First-principles data

compound & system & functional & remark & nearest-neighbor O-Cu distance (shortest) [Å] & q$_{Bader}$(O solute) [e] & solute-induced expansion normal to the boundary (relative to the clean boundary) [Å] \\
\hline
O impurity in a Σ7 [-111](321) symmetric tilt boundary of FCC Cu & interstitial, 4.18 solute atoms per nm² & r2SCAN & the solute changed the boundary's structure & 1.99 & -1.09 & 0.19 \\